DFT results

AcAgTeSe (space group #166) was studied in r2SCAN+rVV10, where its ΔHf equals -1.38 eV/atom. Hf2VCr3 (space group #166) was studied in r2SCAN, where its ΔHf equals 0.06 eV/atom. Fe3Co2Ir3 (space group Pmmm) was studied in r2SCAN, where its ΔHf equals -0.05 eV/atom. Within r2SCAN, Na4YbGe2Se6 (space group #5) is found to have a ΔHf of -1.17 eV/atom. Eu(SO4)F (space group #62) was studied in r2SCAN, where its ΔHf equals -2.47 eV/atom. Within r2SCAN, Cr2Ni9Al (space group #123) is found to have a ΔHf of -0.12 eV/atom. FrMnAs (space group #129) was studied in r2SCAN+rVV10, where its ΔHf equals -0.63 eV/atom. Cs2AgYbBr6 (space group #225) was studied in r2SCAN+rVV10, where its ΔHf equals -1.73 eV/atom.